| formula | system | method | remark | (0/-1) charge transition level above the VBM of amorphous SiO2 [eV] | E_CBM(a-SiO2) − ε(0/-1) [eV] |
|---|---|---|---|---|---|
| Si vacancy near the SiO2/4H-SiC interface, with SiO2 on both polar faces | depth 3.2 Å in 4H-SiC from interface 1, Si-face (0001) 4H-SiC/SiO2, 4-fold C-coordinated site | HSE06 | one site in one model; a metastable level; the defect moves or rebonds away from this site; this method missed its lab check | 3.58 | 3.89 |